Simulation summary

bare TiN(100), MoO2Cl2 adsorbed on a full inhibitor layer of butanethiol (bound by BuSH → C4H9S* + ½ H2; 5.6 per nm²), 1.78 nm² cell by r2SCAN+rVV10 (remark: not checked against measurements; the reference layer relaxed to a lower form) -> molecular adsorption energy, E(surface + molecule) − E(surface) − E(molecule) -0.38 eV
a-HfO2 (6.7 OH/nm²), Hf(NO3)4 adsorbed on a full inhibitor layer of butanethiol (bound by BuSH + OH* → C4H9S* + H2O; 3.3 per nm²), 1.19 nm² supercell by optB88-vdW//r2SCAN+rVV10 (remark: not checked against measurements; includes a rearrangement of the surface; one patch of a glass that a learned potential made) -> molecular adsorption energy, E(surface + molecule) − E(surface) − E(molecule) -1.38 eV